We ran WC on HfZrCN in #160 and found that its electronic DOS in a window of about ±0.2 eV centered on the Fermi energy is 0.243 states/eV per atom and its mean Fermi speed is 8.361 10⁵ m/s.

We ran PW91 on AlNiMo3Nb3 in #25 and found that its electronic DOS in a window of about ±0.2 eV centered on the Fermi energy is 1.194 states/eV per atom.